DFT results

At the HSE06 (partly with r2SCAN force constants) + T-matrix and Boltzmann transport level, the Ru(Si) defect in 3C-SiC (space group F-43m) (charge q = 0, n_def = 1×10²⁰ cm⁻³) (remark: the same calculation in r2SCAN missed its lab check; from a small supercell, whose images affect the defect strongly) shows a mean inverse phonon lifetime at 2 THz from the defect mass difference alone of 0.55 ns⁻¹, a mean inverse phonon lifetime at 3 THz from the defect mass difference alone of 4.0 ns⁻¹, a mean inverse phonon lifetime at 4 THz from the defect mass difference alone of 24 ns⁻¹, a mean inverse phonon lifetime at 6 THz from the defect mass difference alone of 340 ns⁻¹, a mean inverse phonon lifetime at 8 THz from the defect mass difference alone of 92 ns⁻¹ and a mean inverse phonon lifetime at 12 THz from the defect mass difference alone of 57 ns⁻¹. According to PBEsol ΔSCF on r2SCAN+rVV10 geometries, a Cl atom (bonded to 3 Ir of the surface) of reacted HCl (split into Cl (on Ir) and H (on Ir)) on bare Ir(111) slab (coverage 0.98 × 10¹⁴ cm⁻²) (remark: other products may be lower) has an EB(Cl 2p3/2) (EF = 0, calibrated to one experimental line) of 198.94 eV. At the r2SCAN+rVV10 level, an inhibitor layer of 1,2,4-triazole (bound by triazole + NH2* → C2H2N3* + NH3) on amorphous Si3N4 with 4.3×10¹⁴ cm⁻² NH2 and 4.3×10¹⁴ cm⁻² NH (surface cell area 1.16 nm²) (remark: this method missed its lab check on layers' densities and losses; one patch of a glass that a learned potential made; the slab has a lower form; this layer may not form) shows an incremental reaction energy per molecule from 0 to 0.9 molecules per nm² of -0.49 eV, an incremental reaction energy per molecule from 0.9 to 1.7 molecules per nm² of -0.40 eV, an incremental reaction energy per molecule from 1.7 to 2.6 molecules per nm² of -0.11 eV, an incremental reaction energy per molecule from 2.6 to 3.4 molecules per nm² of 0.06 eV and an incremental reaction energy per molecule from 3.4 to 4.3 molecules per nm² of 0.12 eV. According to harmonic transition-state theory on rev-vdW-DF2, *Mo(NH2)F5 → *Mo(HF)(NH)F4 on β-Mo2N(001) (Mo/N termination) (remark: this method missed its lab check on barriers; only an estimate, as no saddle converged; further bonds break past the saddle) has a log10 k_fwd (s⁻¹) at 200 °C of 2.5, a log10 k_fwd (s⁻¹) at 300 °C of 4.6 and a log10 k_fwd (s⁻¹) at 400 °C of 6.0. At the harmonic transition-state theory on optB88-vdW//rev-vdW-DF2 level, the loss of one H atom from adsorbed NH2NH to the Mo(110) surface, leaving NHNH* and H* (remark: the same calculation in rev-vdW-DF2 missed its lab check on barriers) shows a log10 k_fwd (s⁻¹) at 200 °C of 4.6, a log10 k_fwd (s⁻¹) at 300 °C of 6.1, a log10 k_fwd (s⁻¹) at 400 °C of 7.3 and a log10 of the reverse reaction rate per site in s⁻¹ at unit coverages and 300 °C of -2.2. At the HSE06 on r2SCAN geometries level, an In atom (neighbours O at 2.05, 2.07, 2.13, 2.15 and 2.20 Å; nearest metal Zn at 3.03 Å; 4.75 Å from the defect) at an O vacancy (charge +1; the missing O was bonded to 2 In and 2 Zn; nearest metals In at 2.1 Å, Zn at 2.4 Å, In at 2.4 Å, Zn at 2.8 Å and Zn at 3.8 Å) in a-InGaZnO4 (remark: not checked against measurements; a learned potential made the glass; it may ionize in a larger cell; this method's Ga and In couplings were 30 to 70% too small in two measured radicals; the isotropic part lacks core polarization; this form is never the stable one in HSE06) shows an isotropic hyperfine constant A_iso of ¹¹⁵In of 202 MHz, a principal value of A(¹¹⁵In) with the smallest magnitude of 201 MHz, a ¹¹⁵In A-tensor principal value (middle by absolute value) of 202 MHz and a principal hyperfine parameter Aii of ¹¹⁵In (largest in magnitude) of 205 MHz. According to r2SCAN-D4/SMD//B3LYP-D4, the aqueous cleavage of the Si-N bond of Si(NHSiH3)(NH2)2-NHSiH3 (a cluster model of silicon nitride) by HF2⁻ (3 further explicit waters, etchant at 1 mol/L, associative path) (remark: this method missed its lab check; the change with temperature is unreliable; probably overstates the barrier, as another protonated group would leave first; ωB97M-V's Si-N barriers are far below those from measured etch rates) has a log10 of the pseudo-first-order Eyring rate constant per bond in s⁻¹ at 80 °C and 1 mol/L etchant of 4.6. At the DD-RSH-CAM level, the Ar(i) defect in polar orthorhombic ZrO2 (remark: the guest may have taken a host atom's site) shows a r_min(Ar–Zr), charge state q = +2 of 2.46 angstrom. According to DFT-PBEsol, S at the Rh(111)/N-terminated wurtzite AlN(000-1) coincidence interface (1 solute per 0.75 nm², 4:3 surface unit cell match, twist angle 30°, AlN strain -0.1% and -0.1%) (remark: the same calculation in r2SCAN missed its lab check; an idealized interface, with no sites tried inside the AlN) has a Rice-Wang change in cleavage work per impurity atom (negative when embrittling), impurity left on the Rh side of the cleaved interface of -1.82 eV. At the r2SCAN + spin-orbit coupling level, CaRu2As2 (space group I4/mmm) (relaxed using the r2SCAN functional) shows an average carrier speed at the Fermi level of 6.18 ×10⁵ m/s. At the DFT-PBEsol level, the band of the torsion of OH bonded to Si (the 3rd highest in wavenumber of 3 such; one mode per cell) at the reacting site after the step O-H* + SiMe2(NMe2)2 → O-SiMe(NMe2)2* + CH4 on alpha-cristobalite SiO2 (101) surface carrying 4.9 × 10¹⁴ single silanols/cm² (1.6 nm² surface cell) (remark: such values missed their lab check in r2SCAN+rVV10; the product may have lower forms; less sure, as it couples to atoms that were held) shows a vibrational frequency in the harmonic approximation of 696 1/cm. At the HSE06-D3(BJ)//r2SCAN+rVV10 with a CCSD(T) cluster correction level, the etch step (*Si)3Si• + SF4(g) → (*Si)3SiF + SF3(g) (the dangling bond taking F from SF4) on Si(111) surface with each topmost Si atom bonded to one H atom (cell area 1.15 nm²) (remark: not checked against measurements; its electronic state is in doubt) shows a ΔE (separated reactants → adsorbed products) of -1.92 eV.